Calculated properties

RPBE//rev-vdW-DF2 run on MoO2Cl2 adsorbed on Mo(110) with an Si precoverage of 10.7 nm⁻², cell cross-section 1.12 nm^2 (remark: the same calculation in rev-vdW-DF2 missed its lab check on clean surfaces; an adsorbed state may be short-lived) finished: chemisorption or physisorption energy (negative if bound) = -0.86 eV
r²SCAN+rVV10 run on Mo(CO)6 adsorbed on bare W(110), coverage 0.88 per nm², intact (remark: this method missed its lab check; at best metastable, as a reacted form is lower in r2SCAN+rVV10) finished: E_slab+ads − E_slab − E_ads,free = -5.16 eV
optB88-vdW//rev-vdW-DF2 run on O3 adsorbed on Ir(111) with an O precoverage of 5.8 nm⁻², cell cross-section 1.03 nm^2 (remark: the same calculation in rev-vdW-DF2 missed its lab check on clean surfaces; an adsorbed state may be short-lived; it may split as it lands) finished: chemisorption or physisorption energy (negative if bound) = -2.53 eV, ΔE_ads relative to the clean surface (positive = weaker adsorption) = 0.20 eV
ωB97M-V//r²SCAN+rVV10 run on C2H4 adsorbed on bare Ge(100), with buckled dimers (p(2×2)), coverage 0.78 per nm², intact (remark: the same calculation in r2SCAN+rVV10 missed its lab check) finished: E_slab+ads − E_slab − E_ads,free = -1.42 eV
HSE06-D3//r²SCAN+rVV10 run on I2-adsorbed α-cristobalite SiO2 (101) surface, 4.9 single silanol groups/nm², molecular adsorption, coverage 0.61 nm⁻² (remark: the same calculation in r2SCAN+rVV10 missed its lab check) finished: E_slab+ads − E_slab − E_ads,free = -0.58 eV
ωB97M-V//r²SCAN+rVV10 run on hydroxylated monoclinic ZrO2(-111) with 4.5 bridging OH per nm² and atomic N adsorbed, adsorbate surface density 0.75 × 10¹⁸ m⁻² (remark: not checked against measurements) finished: E_slab+ads − E_slab − E_ads,free = -1.42 eV, energy of adsorption from half an isolated N2 molecule = 3.59 eV
RPBE-D3//r²SCAN+rVV10 run on SiH2Cl2 adsorbate on a hydroxylated TiO2(001) anatase surface with a terminal OH coverage of 4.7 per nm², molecular adsorption, coverage 0.78 nm⁻² (remark: not checked against measurements; partly dissociated, with a bond stretched by over 18%; the real surface's reconstruction is left out) finished: E_slab+ads − E_slab − E_ads,free = -0.35 eV
optB88-vdW//rev-vdW-DF2 run on H2 adsorbed on Ru(0001) precovered with 1.3 chd per nm², 1.59 nm² cell, chd: 1,3-cyclohexadiene (remark: the same calculation in rev-vdW-DF2 missed its lab check on clean surfaces; the search may have missed a lower arrangement of the layer) finished: chemisorption or physisorption energy (negative if bound) = -0.38 eV